Crystal & Symmetry & Case & Theory & Remark & Formation energy from the elements [eV/atom] & expt. \\
\hline
CdSnO2 & P4mm & - & r²SCAN & doubtful: it includes the strain energy of another functional's geometry & -1.12 & - \\
ordered Al$_{0.6}$Ga$_{0.4}$P$_{0.8}$As$_{0.2}$ & R3m & - & PBE & - & -0.53 & - \\
HgZn3O4 & P3m1 & - & PBE & - & -1.06 & - \\
HfC & P3m1 & - & LDA & - & 0.40 & HfC (fcc, Fm-3m): formation enthalpy -209.7 kJ/mol \\
NbSeTe & - & free-standing 2D crystal & PBEsol & - & -0.61 & - \\
MgCu$_{3}$S$_{2}$Se$_{2}$ & P3m1 & - & PBEsol & doubtful: it includes the strain energy of another functional's geometry & -0.34 & - \\
ordered WSe$_{1.25}$Te$_{0.75}$ & Cm & - & PBE+D3(BJ) & - & -0.36 & - \\
Li$_{2}$PbGeTe$_{4}$ & I$\bar{4}$ & - & PBE+D3(BJ) & - & -0.34 & - \\
Co2PtNiGe8 & C2/m & - & LDA & doubtful: it includes the strain energy of another functional's geometry & -0.27 & - \\
TaWMoP$_{3}$ & P3m1 & - & PET-MAD-S 1.6 (machine-learned potential) & - & -0.68 & - \\
Ge$_{2}$SiN$_{4}$ & Pm & - & PBE & doubtful: it includes the strain energy of another functional's geometry & -0.30 & - \\
TaMo & Cmmm & - & PBEsol & doubtful: it includes the strain energy of another functional's geometry & -0.09 & - \\